Computed values

Task: estimate the r2SCAN result for the (100) surface of Ba2CuSi (Cmcm).
Answer: work function 2.58 eV

Task: estimate the r2SCAN result for the (103) surface of Au1 Ga1 Pt2 (P4/nmm, no. 129).
Answer: work function 5.07 eV